optPBE-vdW gives Ca2MnBr6 (C2/m, No. 12) (remark: doubtful) a hole mass (harmonic mean over directions) of 1.895 m_e.
DFT-PBEsol gives Pt substituting for Co (next to 6 Al and 6 Co) in Co2Cu5Al5 (P3m1, No. 156) (25% Pt) a density of states within about 0.4 eV of the Fermi level of 0.524 states/eV per atom and a spin polarisation near the Fermi level of -17.93 %.
DFT (r2SCAN) predicts that Ba3SrO4 (Cmmm, No. 65) has a calculated widest gap near the Fermi level of 2.437 eV and a calculated gap between filled and empty levels of 2.437 eV.
hybrid DFT (HSE06) predicts that FePd2Au (P4/mmm, No. 123) has a largest spin moment on one atom of 3.566 μB.
SOGGA predicts that Sc6IrRh3Cu2 (Cm, No. 8) has a density of states within about 0.4 eV of the Fermi level of 0.589 states/eV per atom.
r2SCAN+rVV10 predicts that Zn substituting for Ni in cubic perovskite strontium nickelate (1 in 8) has a substitution energy of -0.1 eV.
hybrid DFT (HSE06) predicts that Sr5CaSe6 (P-62m, No. 189) has a calculated band gap of 2.6 eV.
hybrid DFT (HSE06) predicts that the (1 0 0) surface of V2MoO6 (P42/mnm, No. 136) (9.3 Å film) has a magnetic moment of 0.3 μB/atom.
DFT (LDA) gives Tl2MnBr6 (Fm-3m, No. 225) a largest spin moment on one atom of 2.739 μB, a magnetocrystalline anisotropy (positive for an easy axis) of 0.000 meV/atom, a magnetocrystalline anisotropy per volume (positive for an easy axis) of 0.000 MJ/m³ and an orbital moment of the most magnetic element of 0.060 μB.
DFT (r2SCAN) predicts that the (1 1 0) surface of Sr4RhAg2 (C2/m, No. 12) (8.8 Å film) has a mean distance to the nearest neighbour of 2.934 Å, a distance between the film's outermost nuclei of 7.677 Å and a shortest distance between two atoms of 2.834 Å.
DFT (LDA) gives LaCr2P2 (I4/mmm, No. 139) a density of states within about 0.2 eV of the Fermi level of 0.876 states/eV per atom, a spin polarisation near the Fermi level of 37.05 % and a largest spin moment on one atom of 0.946 μB.
AM05 predicts that a neutral vacancy on the C sublattice in YAlCO (P63mc, No. 186) (32-atom cell, from the pure elements) (remark: doubtful: it includes the strain energy of another functional's geometry) has a formation energy of 2.2 eV.
hybrid DFT (HSE06) predicts that the (0 1 0) surface of IrGaAl4 (I41/amd, No. 141) (6.3 Å film) has a calculated band gap of 0.0 eV.
DFT-PBEsol predicts that ZrCuGa (P-6m2, No. 187) has a density of states within about 0.4 eV of the Fermi level of 0.484 states/eV per atom.
GAM predicts that Pb substituting for Al (next to 2 N) in Ga3Al2N2As3 (Cm, No. 8) (1 in 8) has a calculated gap between filled and empty levels of 0.000 eV.
HSEsol predicts that the (0 1 0) surface of Pb2SnSSe2 (Imm2, No. 44) (12.0 Å film) has an electron affinity of 3.3 eV.
DFT (r2SCAN) predicts that the (1 0 0) surface of MgYAl4 (Immm, No. 71) (8.9 Å film) has a surface energy of 1.2 J/m2.
DFT (r2SCAN) gives the (100) surface of In2GaAl2As5 (C2) (9.2 Å film) an ionization potential of 4.8 eV.
HISS gives the (11-20) surface of Sr2CuGa (R3m, No. 160) (8.7 Å film) a work function of 2.9 eV.
SCAN+rVV10 predicts that the (0 0 1) surface of MgB4 (magnesium tetraboride) (Pnma, No. 62) (3.7 Å film) (remark: doubtful: it includes the strain energy of another functional's geometry) has a surface energy of 2.4 J/m2.
DFT (r2SCAN) gives P substituting for O (site 2 of 5) in Li4MoO5 (P-1, No. 2) (1 in 20) a net spin moment of the cell of 1 μB.
DFT-PBEsol gives a neutral vacancy on the Se sublattice (site 1 of 2) in TiSn3S4Se4 (C2, No. 5) (24-atom cell, from the pure elements) a formation energy of 0.8 eV.
DFT-PBEsol predicts that a neutral O vacancy (site 3 of 4) in Sn6GeO8 (P63mc) (30-atom cell, from the pure elements) has a formation energy of 3.6 eV.
DFT (r2SCAN) gives Pd5Bi2 (P-1) a density of states within about 0.4 eV of the Fermi level of 0.464 states/eV per atom.
DFT (r2SCAN) gives the (001) surface of Zr2TaGe6 (C222) (6.9 Å film) a mean distance to the nearest neighbour of 2.727 Å, a distance between the film's outermost nuclei of 4.615 Å and a shortest distance between two atoms of 2.725 Å.
DFT (LDA) predicts that the (0 0 1) surface of CrGe2 (Pnma, No. 62) (8.2 Å film) has a work function of 3.7 eV.
rev-vdW-DF2 gives a 2D form of WMoS2Te2 (Pm, No. 6) (1 layer) (remark: doubtful) an ionization potential of 6.0 eV.
DFT (LDA) gives a 2D form of ZrSnSe4 an ionization potential of 6.2 eV.
PET-OMat-S (machine-learned potential) predicts that the (10-10) surface of Ca2Pd3Sb (P63/mmc, No. 194) (4.8 Å film) has a surface energy of 0.9 J/m2.
SCAN predicts that a 2D form of TaS2H (R3m, No. 160) (2 layers) has an electron affinity of 4.1 eV.
r2SCAN+SOC predicts that the (0 0 1) surface of AuAlS2 (C2/c, No. 15) (5.8 Å film) has an electron affinity of 3.7 eV.
MS0 predicts that Zr3PAs (Cmcm, No. 63) (remark: doubtful: it includes the strain energy of another functional's geometry) has a formation energy of -1.0 eV/atom.